Calculated properties

With PBEsol on HSE06 geometries, we obtain for Sn on Hf's site next to W on Hf's site in monoclinic HfO2 in P21/c (charge 0, spin 1, about C1 symmetry, nucleus: Hf with 7 O at 2.05 to 2.25 Å, 3.42 Å from the atom with the most spin) a spin density integrated over the atom's Voronoi cell of 0.010 electrons.
Calculations on the complex formed by calcium at the gallium position and silicon at the gallium position in beta-gallium(III) oxide (charge +1, spin 1/2, on the Ga site with 4 O at a mean 1.84 Å and the Ga site with 6 O at a mean 2.00 Å, about C1 symmetry, nucleus: Si with 4 O at 1.62 to 1.66 Å, part of the defect, 4.82 Å from the atom with the most spin) with DD-PBE0 on HSE06 geometries yield a spin density integrated over the atom's Voronoi cell of 0.000 electrons.
Calculations on the complex formed by lanthanum at the hafnium position and an oxygen vacancy in zircon-type hafnium orthosilicate (charge +2, spin 1/2, about C1 symmetry, nucleus: Hf with 8 O at 2.04 to 2.29 Å, 2.1 Å from the atom with the most spin) with PBEsol on HSE06 geometries (remark: the defect's images may have set the spin's place) yield a spin density integrated over the atom's Voronoi cell of -0.008 electrons.
With PBEsol on HSE06 geometries, we obtain for the complex formed by calcium at the yttrium position and fluorine at the oxygen position in cubic yttria (charge +1, spin 1/2, on the Y site with 6 O at a mean 2.28 Å, about C1 symmetry, nucleus: Y with 6 O at 2.16 to 2.55 Å, 2.55 Å from the atom with the most spin) a spin density integrated over the atom's Voronoi cell of -0.003 electrons.